Computed values

rhombohedral YOF, B-for-Y substitution by DD-RSH-CAM (remark: this charge state isn't settled) -> closest boron–oxygen distance, charge state +4 1.34 Å, off-center distance of the B dopant, charge state +4 1.35 Å, closest boron–oxygen distance, charge state +3 1.41 Å, off-center distance of the B dopant, charge state +3 1.11 Å, closest boron–oxygen distance, charge state +1 1.43 Å, off-center distance of the B dopant, charge state +1 1.11 Å
α-quartz SiO2 (P3221), B on O's site by DD-RSH-CAM (remark: this charge state isn't settled) -> closest boron–oxygen distance, charge state +3 1.45 Å, off-center distance of the B dopant, charge state +3 3.25 Å, closest boron–oxygen distance, charge state +1 1.35 Å, off-center distance of the B dopant, charge state +1 0.67 Å, closest boron–silicon distance, charge state 0 1.92 Å, off-center distance of the B dopant, charge state 0 0.35 Å
α-SnO (P4/nmm), B on Sn's site by r2SCAN+rVV10 -> closest boron–oxygen distance, charge state +1 1.38 Å, off-center distance of the B dopant, charge state +1 1.27 Å
ZrHfO4 (P-1, no. 2), B-for-Hf substitution, an ordered alloy by r2SCAN -> closest boron–oxygen distance, charge state +3 1.40 Å, off-center distance of the B dopant, charge state +3 1.25 Å, closest boron–oxygen distance, charge state 0 1.37 Å, off-center distance of the B dopant, charge state 0 1.29 Å
ferroelectric LiTaO3 (R3c), B on Li's site by DD-RSH-CAM -> closest boron–oxygen distance, charge state +2 1.40 Å, off-center distance of the B dopant, charge state +2 0.61 Å, closest boron–oxygen distance, charge state +1 1.39 Å, off-center distance of the B dopant, charge state +1 0.60 Å, closest boron–oxygen distance, charge state 0 1.46 Å, off-center distance of the B dopant, charge state 0 1.99 Å
α-Ga2O3, B-for-Ga substitution by DD-RSH-CAM (remark: this charge state isn't settled) -> closest boron–oxygen distance, charge state 0 1.40 Å, off-center distance of the B dopant, charge state 0 0.83 Å
cubic Y2O3, B interstitial by r2SCAN (remark: this charge state isn't settled) -> closest boron–oxygen distance, charge state +3 1.38 Å, closest boron–oxygen distance, charge state +2 1.37 Å, closest boron–oxygen distance, charge state +1 1.41 Å
ferroelectric orthorhombic HfO2, B-for-Hf substitution by DD-RSH-CAM -> closest boron–oxygen distance, charge state +3 1.39 Å, off-center distance of the B dopant, charge state +3 1.14 Å, closest boron–oxygen distance, charge state +2 1.42 Å, off-center distance of the B dopant, charge state +2 1.13 Å, closest boron–oxygen distance, charge state +1 1.46 Å, off-center distance of the B dopant, charge state +1 0.99 Å
rutile SnO2 (P42/mnm), B on Sn's site by DD-RSH-CAM -> closest boron–oxygen distance, charge state -1 1.40 Å, off-center distance of the B dopant, charge state -1 1.19 Å
rutile GeO2, B-for-Ge substitution by HSE06 (remark: this charge state isn't settled) -> closest boron–oxygen distance, charge state +3 1.41 Å, off-center distance of the B dopant, charge state +3 0.84 Å, closest boron–oxygen distance, charge state +2 1.46 Å, off-center distance of the B dopant, charge state +2 0.73 Å, closest boron–oxygen distance, charge state -1 1.41 Å, off-center distance of the B dopant, charge state -1 0.95 Å
B-Ta2O5, B-for-Ta substitution by DD-RSH-CAM (remark: this charge state isn't settled) -> closest boron–oxygen distance, charge state -2 1.34 Å, off-center distance of the B dopant, charge state -2 1.14 Å
Al5Y3O12 garnet, B-for-Al substitution, on the 24d site with 4 O neighbours at a mean 1.77 Å by DD-RSH-CAM (remark: this charge state isn't settled) -> closest boron–oxygen distance, charge state +4 1.32 Å, off-center distance of the B dopant, charge state +4 0.65 Å, closest boron–oxygen distance, charge state +2 1.40 Å, off-center distance of the B dopant, charge state +2 0.42 Å, closest boron–oxygen distance, charge state +1 1.47 Å, off-center distance of the B dopant, charge state +1 0.19 Å